Relaxed structures from a DFT study of interstitial O near the interface of orthorhombic Hf0.5Zr0.5O2(100) on amorphous SiO2

They can include metastable forms and reference structures, such as a clean host or a free molecule. Learned potentials proposed many of the starting structures, and made any amorphous part.

A periodic cell (Hf25O175Si37Zr25, charge -1, net moment 1 μB), relaxed in r2SCAN:
262
Lattice="11.3069 0 0 0.0483 11.343 0 0 0 25.8547" pbc="T T T"
O 9.676 7.997 0.008
O 11.181 10.269 0.029
O 6.727 1.06 0.133
O 2.865 6.003 0.19
O 4.929 7.643 0.23
O 7.25 8.834 0.241
O 9.303 1.869 0.251
O 0.325 6.778 0.328
O 4.883 4.122 0.38
O 2.441 10.92 0.368
Zr 9.101 4.119 0.934
Hf 1.078 4.966 0.942
Zr 2.415 1.844 0.95
Hf 3.55 9.308 1.08
Zr 11.291 8.61 1.195
Hf 5.908 2.777 1.341
Zr 4.644 5.83 1.31
Zr 6.833 10.693 1.265
Hf 10.458 0.615 1.43
Hf 8.226 7.404 1.404
O 8.796 10.737 1.722
O 4.252 1.595 1.756
O 10.905 3.676 1.804
O 6.594 6.204 1.849
O 1.855 8.445 1.88
O 0.938 1.093 2.444
O 7.684 3.322 2.406
O 2.021 3.424 2.415
O 5.319 10.084 2.394
O 8.894 5.613 2.571
O 9.911 7.929 2.563
O 6.483 1.025 2.723
O 3.213 5.593 2.681
O 4.153 7.925 2.663
O 11.032 10.242 2.682
O 0.699 6.116 2.929
O 5.286 4.038 2.978
O 7.483 8.682 2.956
O 3.012 10.723 3.004
O 9.779 1.622 3.09
Zr 4.601 0.514 3.617
Zr 0.259 2.861 3.613
Zr 2.419 7.333 3.634
Zr 7.062 5.125 3.651
Zr 9.272 9.7 3.732
Hf 7.945 1.821 4.013
Hf 3.428 4.088 4.026
Hf 10.306 6.305 4.019
Hf 5.651 8.595 3.966
Hf 1.26 10.888 3.978
O 3.49 1.996 4.426
O 10.322 4.243 4.494
O 5.82 6.536 4.455
O 1.24 8.801 4.493
O 8.091 11.108 4.508
O 0.504 1.29 5.005
O 7.291 3.565 5.045
O 5.063 10.344 5.02
O 2.75 5.825 5.134
O 9.568 8.102 5.063
O 1.673 3.568 5.21
O 8.472 5.839 5.219
O 6.178 1.303 5.309
O 3.944 8.089 5.263
O 10.72 10.389 5.273
O 9.163 2.025 5.742
O 4.685 4.263 5.699
O 0.185 6.532 5.709
O 6.963 8.815 5.665
O 2.482 11.091 5.693
Zr 2.302 1.815 6.283
Zr 9.106 4.096 6.307
Zr 4.574 6.36 6.299
Zr 0.07 8.644 6.293
Zr 6.853 10.898 6.291
Hf 10.359 0.642 6.612
Hf 8.128 7.442 6.615
Hf 3.647 9.693 6.619
Hf 5.86 2.889 6.655
Hf 1.367 5.148 6.665
O 10.951 3.986 7.141
O 6.433 6.245 7.102
O 1.923 8.572 7.127
O 4.141 1.744 7.156
O 8.681 10.832 7.158
O 0.82 1.144 7.562
O 5.404 10.241 7.648
O 7.63 3.44 7.707
O 3.149 5.674 7.703
O 9.902 7.964 7.659
O 11.031 10.24 7.849
O 6.526 1.171 7.945
O 2.006 3.405 7.905
O 8.778 5.706 7.856
O 4.27 7.993 7.865
O 0.749 6.269 8.341
O 7.517 8.576 8.329
O 9.767 1.75 8.406
O 5.247 3.97 8.398
O 3.057 10.839 8.358
Zr 0.188 2.906 8.95
Zr 6.939 5.23 8.931
Zr 2.497 7.459 8.909
Zr 9.227 9.773 8.924
Zr 4.745 0.667 8.96
Hf 10.216 6.441 9.217
Hf 1.222 10.853 9.175
Hf 7.93 1.92 9.333
Hf 3.423 4.082 9.347
Hf 5.698 8.714 9.293
O 5.69 6.624 9.679
O 1.173 8.781 9.65
O 10.286 4.369 9.808
O 8.191 11.257 9.924
O 0.746 1.28 10.049
O 3.582 2.021 9.974
O 5.138 10.479 10.245
O 2.73 5.864 10.266
O 9.599 8.191 10.261
O 7.315 3.696 10.399
O 8.413 5.991 10.434
O 10.703 10.47 10.434
O 3.883 8.245 10.55
O 6.177 1.474 10.603
O 1.625 3.591 10.564
O 4.673 4.351 11.031
O 0.027 6.566 11.024
O 6.978 8.919 10.953
O 9.203 2.178 11.071
O 2.247 10.845 11.102
Zr 2.209 1.614 11.532
Zr 9.034 4.277 11.518
Zr 4.436 6.458 11.47
Zr 0.143 8.706 11.474
Zr 6.714 10.953 11.653
Hf 9.948 0.42 11.873
Hf 1.229 5.237 11.883
Hf 8.234 7.577 11.871
Hf 5.86 3.049 12.086
O 6.377 6.41 12.17
O 1.842 8.293 12.311
O 10.901 3.994 12.43
Hf 3.338 9.61 12.367
O 0.432 1.358 12.549
O 8.422 10.9 12.584
O 3.482 0.8 12.947
O 3.007 5.81 12.852
O 9.918 8.153 12.917
O 8.77 5.794 13.024
O 6.097 1.255 13.106
O 5.237 10.339 13.138
O 10.985 10.314 13.053
O 1.828 3.232 13.171
O 7.338 3.858 13.219
O 4.606 7.769 13.214
O 9.617 2.115 13.377
Si 11.283 2.7 13.36
O 4.427 3.304 13.503
Si 6.095 7.262 13.592
O 7.309 8.278 13.576
Si 4.84 0.47 13.789
O 0.782 5.873 13.785
Si 10.354 9.222 14.077
Si 7.766 5.157 14.157
Si 3.036 3.422 14.307
Si 2.265 6.078 14.344
O 2.713 9.834 14.26
O 6.456 6.04 14.643
O 0.318 8.655 14.887
O 0.079 2.677 14.955
O 2.839 4.793 15.149
O 2.554 7.377 15.242
Si 1.893 8.863 15.236
O 9.218 9.552 15.181
O 4.81 0.669 15.411
O 2.84 2.272 15.444
O 8.647 4.953 15.501
O 0.391 0.225 16.041
Si 11.173 1.737 16.231
Si 4.098 1.821 16.339
O 9.578 1.621 16.534
O 5.038 3.151 16.53
O 9.537 7.294 16.48
Si 9.402 5.704 16.732
Si 9.232 8.883 16.666
O 1.799 9.461 16.766
O 10.784 4.911 17.044
Si 0.568 10.419 17.195
O 7.492 3.021 17.287
O 0.584 2.551 17.437
O 10.463 9.62 17.449
O 7.8 9.088 17.453
Si 6.041 3.543 17.735
Si 8.713 2.122 17.798
O 3.673 1.379 17.854
O 8.644 5.529 18.138
Si 11.067 3.746 18.153
O 6.109 5.115 18.159
O 8.111 0.849 18.585
O 0.885 11.25 18.552
O 9.705 3.032 18.716
Si 7.078 8.873 18.914
O 5.575 2.701 19.037
Si 7.343 5.768 19.024
O 5.46 9.02 19.183
Si 4.249 1.82 19.32
O 7.309 7.34 19.333
O 0.603 4.319 19.378
O 1.246 6.888 19.71
Si 8.43 0.046 19.946
O 7.775 9.936 19.919
Si 0.294 10.919 20.015
O 4.688 0.501 20.122
O 10.049 11.235 20.119
O 0.503 9.342 20.173
O 3.296 2.643 20.365
O 7.477 5.025 20.446
Si 1.134 5.42 20.392
O 3.066 8.721 20.388
Si 1.541 8.214 20.6
Si 4.672 8.768 20.601
O 2.612 5.075 20.912
O 0.966 0.442 21.152
O 7.93 0.928 21.183
O 5.069 4.36 21.176
Si 3.562 3.887 21.407
O 5.157 7.417 21.355
Si 4.672 0.138 21.704
Si 6.562 4.601 21.704
O 0.176 5.506 21.698
O 5.049 9.911 21.692
O 1.135 7.898 22.14
O 7.176 3.242 22.298
O 3.249 0.404 22.361
Si 7.218 1.643 22.412
O 5.735 1.02 22.54
Si 1.682 0.65 22.567
O 6.475 5.755 22.84
Si 0.466 6.599 22.864
Si 5.439 7.003 22.901
O 3.381 3.651 23.006
O 1.39 2.134 23.145
O 4.067 6.655 23.665
O 10.404 6.792 23.691
O 6.147 8.206 23.746
O 1.221 10.916 23.674
O 8.087 1.365 23.755
O 1.606 6.162 23.904
Si 2.51 2.848 24.124
Si 2.815 6.932 24.692
O 3.307 1.727 24.951
O 2.642 8.466 25.165
Si 7.925 1.89 25.256
Si 10.181 6.451 25.278
Si 5.862 8.669 25.254
Si 1.133 11.099 25.262
O 1.871 3.587 25.471
O 10.675 4.799 25.507
O 7.439 3.397 25.607
O 5.192 10.098 25.625
O 0.588 1.228 25.772
O 8.631 5.905 25.81

A periodic cell (Hf25O175Si37Zr25, charge -2), relaxed in r2SCAN:
262
Lattice="11.3069 0 0 0.0483 11.343 0 0 0 25.8547" pbc="T T T"
O 9.704 7.955 0.014
O 11.187 10.222 0.043
O 6.733 1.049 0.137
O 2.906 5.983 0.071
O 4.965 7.628 0.198
O 7.285 8.828 0.242
O 9.317 1.854 0.268
O 4.904 4.111 0.344
O 0.392 6.774 0.281
O 2.446 10.89 0.355
Zr 9.135 4.106 0.947
Zr 2.397 1.801 0.991
Hf 1.15 4.999 1.029
Hf 3.569 9.281 1.059
Zr 11.294 8.565 1.22
Hf 5.9 2.767 1.331
Zr 4.639 5.819 1.273
Zr 6.834 10.68 1.28
Hf 10.455 0.575 1.447
Hf 8.225 7.369 1.395
O 8.793 10.721 1.726
O 4.248 1.589 1.769
O 10.931 3.682 1.831
O 6.597 6.169 1.822
O 1.883 8.415 1.834
O 7.669 3.293 2.4
O 5.301 10.049 2.382
O 0.923 1.047 2.464
O 2.004 3.347 2.465
O 3.084 5.529 2.525
O 8.888 5.581 2.572
O 4.171 7.846 2.623
O 9.892 7.897 2.565
O 6.475 0.99 2.709
O 11.025 10.206 2.686
O 5.254 4.058 2.941
O 0.656 6.13 2.903
O 7.473 8.659 2.94
O 3.005 10.695 3.007
O 9.776 1.603 3.089
Zr 4.597 0.488 3.631
Zr 0.234 2.827 3.645
Zr 7.058 5.092 3.642
Zr 2.423 7.311 3.617
Zr 9.269 9.66 3.742
Hf 7.935 1.792 4.009
Hf 3.406 4.053 3.981
Hf 10.284 6.275 4.042
Hf 5.649 8.563 3.957
Hf 1.256 10.857 3.998
O 3.479 1.967 4.419
O 5.825 6.507 4.424
O 10.318 4.218 4.511
O 1.221 8.763 4.451
O 8.078 11.069 4.497
O 0.493 1.262 5.044
O 7.276 3.528 5.02
O 2.748 5.772 5.019
O 5.063 10.309 5.025
O 9.544 8.061 5.062
O 1.669 3.53 5.224
O 8.457 5.793 5.221
O 3.915 8.053 5.2
O 6.169 1.263 5.258
O 10.712 10.357 5.266
O 9.148 1.982 5.732
O 4.661 4.216 5.668
O 0.187 6.502 5.692
O 6.936 8.757 5.662
O 2.456 11.052 5.702
Zr 2.311 1.802 6.315
Zr 9.072 4.056 6.348
Zr 4.566 6.329 6.263
Zr 0.056 8.604 6.286
Zr 6.861 10.88 6.286
Hf 10.368 0.626 6.629
Hf 5.826 2.834 6.623
Hf 8.088 7.367 6.633
Hf 3.639 9.633 6.605
Hf 1.366 5.103 6.659
O 4.161 1.6 7.069
O 6.392 6.15 7.112
O 1.914 8.478 7.068
O 8.705 10.801 7.134
O 10.933 3.961 7.158
O 0.846 1.124 7.622
O 3.094 5.75 7.557
O 9.887 7.919 7.635
O 7.555 3.417 7.675
O 5.418 10.217 7.673
O 4.295 7.964 7.812
O 11.06 10.213 7.835
O 6.551 1.107 7.867
O 8.739 5.654 7.871
O 2.02 3.441 7.952
O 0.722 6.24 8.336
O 7.527 8.589 8.28
O 3.055 10.62 8.335
O 9.754 1.773 8.365
O 5.125 3.79 8.384
Zr 2.492 7.363 8.818
Zr 4.72 0.572 8.923
Zr 9.228 9.734 8.897
Zr 0.196 2.897 8.978
Zr 6.757 5.112 9.032
Hf 10.171 6.378 9.195
Hf 1.245 10.882 9.164
Hf 7.915 1.883 9.304
Hf 5.747 8.742 9.27
O 3.12 1.622 9.555
Hf 3.482 3.755 9.648
O 5.766 6.751 9.629
O 1.262 8.772 9.642
O 10.305 4.367 9.846
O 8.3 11.274 9.92
O 0.485 1.206 10.166
O 9.618 8.136 10.229
O 7.407 3.612 10.319
O 2.787 5.707 10.256
O 6.066 1.404 10.43
O 8.38 5.973 10.448
O 3.858 8.142 10.435
O 10.734 10.343 10.367
O 4.995 10.404 10.39
O 1.481 3.523 10.632
O 5.168 4.605 10.763
O 7.025 8.98 10.891
O 0.104 6.597 10.997
O 2.277 10.858 11.093
O 9.168 2.195 11.161
Zr 4.53 6.406 11.388
Zr 0.205 8.687 11.436
O 3.794 2.809 11.475
Zr 8.979 4.267 11.526
Hf 10.037 0.44 11.642
Zr 2.182 1.57 11.552
Hf 8.26 7.635 11.821
Zr 6.674 11.117 11.792
Hf 1.257 5.272 11.85
Hf 3.52 9.484 11.941
Hf 5.691 2.977 12.235
O 6.437 6.525 12.154
O 1.914 8.427 12.371
O 8.508 11.034 12.517
O 0.263 1.557 12.646
O 10.84 4.079 12.557
O 3.056 5.874 12.819
O 9.952 8.245 12.889
O 6.255 1.306 12.99
O 8.789 5.901 13.027
O 11.047 10.413 12.96
O 4.63 7.867 13.101
O 4.92 10.513 13.139
O 7.367 3.94 13.208
O 3.058 0.991 13.311
Si 0.26 2.945 13.431
O 1.849 3.426 13.371
Si 6.123 7.399 13.536
O 7.289 8.468 13.511
O 0.826 6.036 13.732
O 4.566 3.537 13.825
Si 10.379 9.364 13.997
Si 7.757 5.255 14.117
Si 3.919 11.289 14.192
Si 2.307 6.247 14.288
Si 3.122 3.611 14.48
O 2.856 10.043 14.459
O 6.479 6.197 14.613
O 10.996 2.732 14.888
O 0.363 8.863 14.85
O 9.238 9.642 15.121
O 2.844 5.028 15.218
O 2.592 7.566 15.184
Si 1.903 9.019 15.291
O 8.606 5.013 15.493
O 4.423 0.515 15.625
O 2.784 2.5 15.625
O 0.376 0.317 15.99
Si 11.077 1.802 16.192
Si 3.965 1.83 16.484
O 9.497 7.37 16.457
O 9.537 1.589 16.635
O 5.094 2.998 16.62
Si 9.194 8.963 16.598
Si 9.365 5.774 16.703
O 1.749 9.587 16.829
O 10.77 5.025 17.034
Si 0.481 10.542 17.192
O 0.565 2.669 17.304
O 7.756 9.167 17.386
O 10.399 9.708 17.417
O 7.514 2.999 17.473
Si 6.033 3.48 17.834
Si 8.771 2.136 17.935
O 3.511 1.48 18.015
Si 11.107 3.845 18.106
O 8.61 5.55 18.104
O 6.061 5.073 18.168
O 0.623 0.111 18.526
O 8.256 0.851 18.749
O 9.796 3.101 18.754
Si 7.074 8.901 18.858
Si 7.302 5.771 18.982
O 5.528 2.691 19.155
O 7.24 7.35 19.211
O 5.477 9.111 19.194
O 0.722 4.387 19.292
Si 4.177 1.851 19.454
O 1.371 6.933 19.684
O 7.856 9.86 19.901
O 0.711 9.426 19.973
Si 0.327 10.975 20.031
Si 8.538 11.308 20.067
O 4.608 0.499 20.2
O 7.462 5.064 20.419
Si 1.198 5.47 20.361
O 10.087 11.122 20.383
O 3.273 2.664 20.538
O 3.16 8.726 20.518
Si 1.61 8.264 20.58
Si 4.769 8.812 20.648
O 2.638 5.116 20.972
O 1.068 0.475 21.138
O 7.868 0.786 21.283
O 5.08 4.382 21.265
O 5.315 7.452 21.338
Si 3.569 3.939 21.527
O 0.17 5.576 21.611
Si 6.603 4.608 21.707
O 5.172 9.946 21.741
Si 4.681 0.147 21.785
O 0.999 8.007 22.062
O 7.253 3.233 22.226
Si 7.214 1.644 22.448
O 3.263 0.309 22.477
Si 1.705 0.649 22.605
O 5.694 1.115 22.59
Si 0.443 6.658 22.803
O 6.563 5.756 22.85
Si 5.532 7.014 22.891
O 3.382 3.724 23.121
O 1.44 2.141 23.169
O 4.126 6.681 23.587
O 10.406 6.76 23.679
O 6.227 8.209 23.747
O 1.161 10.921 23.674
O 8.096 1.379 23.777
O 1.65 6.246 23.767
Si 2.524 2.852 24.198
Si 2.859 6.948 24.611
O 3.321 1.713 24.99
O 2.709 8.476 25.104
Si 7.938 1.886 25.285
Si 10.221 6.417 25.278
Si 5.904 8.665 25.25
Si 1.122 11.067 25.273
O 1.876 3.56 25.55
O 10.715 4.789 25.537
O 7.455 3.392 25.613
O 5.226 10.091 25.613
O 0.581 1.194 25.787
O 8.657 5.875 25.801

A periodic cell (Hf25O175Si37Zr25), relaxed in r2SCAN:
262
Lattice="11.3069 0 0 0.0483 11.343 0 0 0 25.8547" pbc="T T T"
O 9.673 7.981 0
O 11.175 10.26 0.03
O 6.718 1.058 0.148
O 2.859 5.996 0.168
O 4.926 7.641 0.226
O 7.248 8.826 0.248
O 9.295 1.872 0.281
O 0.327 6.767 0.315
O 4.866 4.108 0.392
O 2.434 10.909 0.37
Zr 2.409 1.831 0.949
Zr 9.1 4.111 0.94
Hf 1.078 4.96 0.94
Hf 3.544 9.291 1.061
Zr 11.285 8.595 1.186
Hf 5.899 2.769 1.349
Zr 4.633 5.828 1.296
Zr 6.824 10.684 1.264
Hf 10.455 0.6 1.431
Hf 8.22 7.39 1.396
O 8.789 10.726 1.731
O 4.243 1.584 1.768
O 10.904 3.676 1.819
O 6.585 6.189 1.851
O 1.85 8.436 1.88
O 7.677 3.312 2.418
O 2.016 3.406 2.434
O 5.311 10.074 2.396
O 0.929 1.079 2.452
O 8.887 5.601 2.581
O 9.904 7.916 2.556
O 6.477 1.012 2.732
O 3.199 5.579 2.668
O 4.151 7.907 2.657
O 11.028 10.226 2.686
O 0.692 6.114 2.933
O 5.277 4.023 2.995
O 7.477 8.665 2.962
O 3.003 10.713 3.019
O 9.777 1.611 3.101
Zr 4.591 0.504 3.615
Zr 0.253 2.846 3.612
Zr 7.053 5.11 3.647
Zr 2.412 7.322 3.623
Zr 9.263 9.685 3.722
Hf 7.939 1.808 4.01
Hf 3.416 4.075 4.019
Hf 10.3 6.294 4.015
Hf 5.642 8.581 3.955
Hf 1.252 10.874 3.978
O 3.484 1.984 4.445
O 10.323 4.232 4.509
O 5.815 6.523 4.466
O 1.234 8.787 4.499
O 8.085 11.094 4.518
O 0.498 1.274 5.018
O 7.284 3.55 5.049
O 5.058 10.328 5.022
O 2.745 5.812 5.133
O 9.563 8.084 5.058
O 1.668 3.553 5.235
O 8.466 5.82 5.226
O 6.165 1.288 5.313
O 3.935 8.078 5.26
O 10.708 10.373 5.279
O 9.16 2.014 5.748
O 4.673 4.253 5.711
O 0.178 6.516 5.72
O 6.956 8.799 5.67
O 2.471 11.078 5.709
Zr 2.293 1.799 6.287
Zr 9.11 4.078 6.299
Zr 4.571 6.347 6.29
Zr 0.065 8.624 6.283
Zr 6.844 10.878 6.277
Hf 10.36 0.63 6.605
Hf 5.841 2.879 6.638
Hf 8.117 7.419 6.602
Hf 3.642 9.675 6.609
Hf 1.365 5.135 6.671
O 6.429 6.218 7.118
O 1.92 8.563 7.134
O 4.124 1.74 7.177
O 10.95 3.98 7.169
O 8.668 10.845 7.175
O 0.813 1.128 7.581
O 7.611 3.423 7.698
O 3.151 5.652 7.709
O 9.884 7.954 7.65
O 5.393 10.228 7.655
O 6.505 1.145 7.931
O 8.775 5.682 7.867
O 4.271 7.974 7.86
O 11.018 10.224 7.851
O 1.992 3.396 7.957
O 0.751 6.275 8.35
O 7.51 8.57 8.322
O 9.762 1.771 8.404
O 5.251 3.934 8.428
O 3.054 10.823 8.376
Zr 6.945 5.21 8.937
Zr 2.503 7.437 8.895
Zr 9.204 9.757 8.909
Zr 4.731 0.645 8.961
Zr 0.177 2.905 8.974
Hf 10.208 6.44 9.204
Hf 1.212 10.835 9.152
Hf 7.888 1.903 9.256
Hf 5.692 8.706 9.284
Hf 3.435 4.046 9.367
O 5.699 6.609 9.683
O 1.19 8.774 9.653
O 10.337 4.411 9.849
O 8.21 11.27 9.948
O 3.556 1.985 10.005
O 0.735 1.246 10.071
O 2.743 5.833 10.274
O 9.608 8.184 10.255
O 5.137 10.467 10.259
O 7.403 3.65 10.415
O 8.401 5.997 10.442
O 10.699 10.44 10.424
O 3.888 8.214 10.544
O 6.187 1.466 10.598
O 1.63 3.566 10.656
O 9.465 2.153 10.824
O 6.987 8.93 10.927
O 4.723 4.319 11.049
O 11.329 6.575 11.033
O 2.239 10.823 11.139
Zr 2.2 1.554 11.525
Zr 4.473 6.425 11.463
Zr 0.163 8.68 11.463
Zr 9.064 4.312 11.557
Zr 6.73 10.954 11.651
Hf 9.984 0.328 11.867
Hf 1.254 5.289 11.867
Hf 8.241 7.603 11.861
Hf 5.941 3.045 12.127
O 8.822 2.196 12.172
O 6.395 6.432 12.188
O 1.85 8.222 12.305
Hf 3.361 9.531 12.341
O 10.903 4.005 12.516
O 0.297 1.473 12.624
O 8.459 10.821 12.582
O 3.042 5.803 12.857
O 9.93 8.174 12.907
O 3.487 0.926 12.972
O 8.783 5.838 13.036
O 11.034 10.318 13.049
O 6.119 1.245 13.128
O 5.196 10.368 13.108
O 4.608 7.791 13.19
O 1.906 3.26 13.286
O 7.332 3.926 13.305
Si 0.29 2.868 13.421
O 7.302 8.348 13.541
O 4.526 3.365 13.563
Si 6.103 7.317 13.59
Si 4.826 0.488 13.791
O 0.83 5.847 13.802
Si 10.366 9.227 14.077
Si 7.775 5.235 14.196
O 2.702 9.848 14.206
Si 2.312 6.106 14.35
Si 3.173 3.478 14.396
O 6.477 6.138 14.675
O 11.045 2.669 14.877
O 0.329 8.653 14.875
O 2.92 4.858 15.192
O 2.581 7.42 15.229
Si 1.9 8.897 15.219
O 9.23 9.573 15.171
O 4.796 0.661 15.417
O 2.87 2.317 15.489
O 8.658 5.016 15.528
O 0.379 0.264 15.985
Si 11.077 1.74 16.2
Si 4.119 1.808 16.379
O 5.063 3.137 16.549
O 9.542 7.342 16.511
O 9.521 1.543 16.596
Si 9.234 8.931 16.675
O 1.811 9.527 16.73
Si 9.411 5.755 16.767
O 10.8 4.97 17.054
Si 0.574 10.478 17.167
O 0.557 2.601 17.32
O 7.508 3.051 17.321
O 10.474 9.676 17.429
O 7.804 9.138 17.46
Si 6.05 3.559 17.761
O 3.692 1.366 17.885
Si 8.701 2.13 17.855
Si 11.085 3.773 18.126
O 6.112 5.134 18.166
O 8.656 5.546 18.166
O 0.885 11.318 18.518
O 8.07 0.895 18.669
O 9.74 3.046 18.711
Si 7.082 8.896 18.922
Si 7.343 5.786 19.038
O 5.577 2.72 19.059
O 5.466 9.043 19.194
O 0.662 4.301 19.343
O 7.311 7.36 19.322
Si 4.265 1.823 19.352
O 1.264 6.881 19.688
O 7.793 9.934 19.94
Si 8.443 0.043 19.986
Si 0.316 10.935 19.983
O 0.546 9.356 20.087
O 10.069 11.239 20.093
O 4.721 0.51 20.152
O 3.298 2.639 20.386
Si 1.153 5.414 20.372
O 3.079 8.706 20.405
O 7.473 5.039 20.457
Si 1.544 8.214 20.574
Si 4.684 8.769 20.613
O 2.624 5.079 20.92
O 0.988 0.429 21.142
O 5.074 4.35 21.2
O 7.972 0.884 21.256
Si 3.565 3.888 21.424
O 5.185 7.414 21.352
Si 4.686 0.135 21.732
Si 6.57 4.594 21.717
O 0.174 5.501 21.665
O 5.053 9.906 21.713
O 1.079 7.915 22.102
O 7.196 3.233 22.292
O 3.259 0.405 22.376
Si 7.232 1.636 22.441
Si 1.687 0.641 22.565
O 5.747 1.016 22.573
Si 0.447 6.6 22.832
O 6.482 5.745 22.857
Si 5.451 6.998 22.9
O 3.374 3.654 23.023
O 1.389 2.123 23.148
O 4.071 6.661 23.656
O 10.392 6.764 23.678
O 6.159 8.199 23.748
O 1.219 10.908 23.672
O 8.099 1.37 23.787
O 1.601 6.18 23.868
Si 2.503 2.84 24.127
Si 2.809 6.929 24.669
O 3.301 1.72 24.96
O 2.639 8.46 25.16
Si 7.92 1.891 25.28
Si 10.178 6.435 25.268
Si 5.865 8.664 25.25
Si 1.127 11.09 25.259
O 1.863 3.576 25.479
O 10.673 4.785 25.513
O 7.428 3.395 25.629
O 5.194 10.092 25.624
O 0.58 1.217 25.778
O 8.629 5.891 25.812
